Simulation summary

Compound & Space group & Theory & Result \\
\hline
MnPaSe4Tl & P2_1/m, no. 11 & r2SCAN+rVV10 & number of electrons in occupied 5f states per Pa atom 1.7; band center ε_5f − E_VBM of occupied Pa states -1.70 eV; number of electrons in occupied 4p states per Se atom 4.5; band center ε_4p − E_VBM of occupied Se states -2.76 eV \\
Hf2N4Ti3 & P-3m1, no. 164 & r2SCAN & number of electrons in occupied 5d states per Hf atom 2.4; normalized first moment of the occupied Hf 5d projected density of states about E_F -4.78 eV; number of electrons in occupied 3d states per Ti atom 2.6; normalized first moment of the occupied Ti 3d projected density of states about E_F -2.45 eV; number of electrons in occupied 2p states per N atom 4.2; normalized first moment of the occupied N 2p projected density of states about E_F -5.55 eV \\
Lu2MgSe4 & Fd-3m, no. 227 & r2SCAN+rVV10 & number of electrons in occupied 5d states per Lu atom 1.8; number of electrons in occupied 4f states per Lu atom 14; band center ε_4f − E_VBM of occupied Lu states -4.12 eV; number of electrons in occupied 4p states per Se atom 4.9; band center ε_4p − E_VBM of occupied Se states -1.96 eV \\
anti-K2NiF4-type As2Ca4O & - & r2SCAN & number of electrons in occupied 4s states per As atom 1.8; band center ε_4s − E_VBM of occupied As states -9.38 eV; number of electrons in occupied 4p states per As atom 5.0; band center ε_4p − E_VBM of occupied As states -1.28 eV; number of electrons in occupied 2p states per O atom 5.4; band center ε_2p − E_VBM of occupied O states -3.74 eV \\
In2NbNi9 & P4/mmm, no. 123 & r2SCAN & number of electrons in occupied 5p states per In atom 2.5; normalized first moment of the occupied In 5p projected density of states about E_F -4.02 eV \\
NbPt5Zn4 & P4/mmm, no. 123 & r2SCAN & number of electrons in occupied 4d states per Nb atom 4.2; normalized first moment of the occupied Nb 4d projected density of states about E_F -2.76 eV; number of electrons in occupied 5d states per Pt atom 9.2; normalized first moment of the occupied Pt 5d projected density of states about E_F -3.63 eV; number of electrons in occupied 3d states per Zn atom 10; normalized first moment of the occupied Zn 3d projected density of states about E_F -7.48 eV \\
Cu3NiPd2 & P4/mmm, no. 123 & r2SCAN & number of electrons in occupied 3d states per Ni atom 8.9; normalized first moment of the occupied Ni 3d projected density of states about E_F -1.66 eV; number of electrons in occupied 4d states per Pd atom 9.5; normalized first moment of the occupied Pd 4d projected density of states about E_F -2.61 eV; number of electrons in occupied 3d states per Cu atom 9.8; normalized first moment of the occupied Cu 3d projected density of states about E_F -2.39 eV \\
Rh2SnY6 & Immm, no. 71 & r2SCAN & number of electrons in occupied 4d states per Y atom 2.0; normalized first moment of the occupied Y 4d projected density of states about E_F -1.76 eV; number of electrons in occupied 4d states per Rh atom 8.4; normalized first moment of the occupied Rh 4d projected density of states about E_F -2.73 eV; number of electrons in occupied 5s states per Sn atom 1.4; normalized first moment of the occupied Sn 5s projected density of states about E_F -7.77 eV \\